DFT results

NiZnAu12Nb2 (I4/mmm, tetragonal) / MS-B86bl (remark: doubtful: it includes the strain energy of another functional's geometry) / ΔE_mix vs. P4/mmm NbAu6Ni and P4/mmm NbAu6Zn -3.407 meV per atom